First-principles data

a single Cu adatom on the Cu_0.75Pt_0.25 surface alloy on Cu(100) (alloyed in the top layer only) was studied in RPBE (remark: not checked against measurements; the added element's arrangement is assumed), where its Ea for hopping along the fast-diffusion direction equals 0.563 eV and its exchange-mechanism migration barrier of the adatom at the surface equals 1.041 eV.

Within PBEsol, Rh/Rh(1 ML)/Ru(0001) with the overlayer pseudomorphic, single adatom (remark: not checked against measurements; the added element's arrangement is assumed) is found to have an Ea for hopping along the fast-diffusion direction of 0.175 eV.